DFT results

regular Si-Si bond with added H and OH near the interface of nitrided SiO2 on Si(001), Si side of interface 1, d = 1.2 Å; HISS (remark: one site in one model; a lower structure may be missing; not checked against measurements); passivation reaction energy (negative if exothermic) exchanging atoms with H2 molecules and O2 molecules (Fermi level at mid-gap of Si): -3.46 eV; passivation reaction energy (negative if exothermic) from H2O (Fermi level at mid-gap of Si): -0.7 eV
O vacancy with added H and OH near the interface of amorphous SiO2 on amorphous InGaZnO4 (model 2), distance from interface 1 into the amorphous SiO2: 5.7 Å; HISS (remark: one site in one model; a lower structure may be missing; not checked against measurements); reaction energy for passivation with H2 and O2 molecules as sources and sinks of atoms (negative if exothermic), EF at mid-gap of amorphous InGaZnO4: -3.91 eV; passivation reaction energy (negative if exothermic) from H2O (Fermi level at mid-gap of amorphous InGaZnO4): -1.15 eV